Computed values

[hybrid DFT (HSE06)] orthorhombic AlNiCu [Imma]: average DOS within approximately ±0.2 eV of the Fermi level = 0.388 states/eV per atom
[WC] tetragonal Mg2TiGa [P4/mmm]: average DOS within approximately ±0.2 eV of the Fermi level = 0.593 states/eV per atom, average vF = 3.536 10⁵ m/s
[DFT (r2SCAN)] ZrCuGe [P63/mmc]: average DOS within approximately ±0.2 eV of the Fermi level = 0.375 states/eV per atom, Drude plasma energy ħω_p averaged over directions = 4.093 eV, in-plane Drude plasma frequency = 3.493 eV, intraband plasma frequency ωp (E ∥ c) = 5.086 eV, orientation-averaged ρλ product = 15.74 10⁻¹⁶ Ω m², in-plane ρλ product = 21.50 10⁻¹⁶ Ω m²
[OFR2] tetragonal Nb3Au2 [I4/mmm], -1.5% uniaxial strain along [100]: average DOS within approximately ±0.2 eV of the Fermi level = 0.679 states/eV per atom, elastic strain energy = 1.877 meV/atom, uniaxial stress σ (positive in tension) = -2.025 GPa